Simulation summary

[r²SCAN] amorphous InGaZnO4 of low density (5.53 g/cm³), Ga atom (bonded to 4 O at 1.82 to 1.89 Å) (the higher in coupling of 2 such), defect-free, quenched sample 6 (remark: such values missed their lab check; a learned potential made the glass): ⁷¹Ga QCC (C_Q) = 14.0 MHz, quadrupolar asymmetry parameter ηQ = 0.49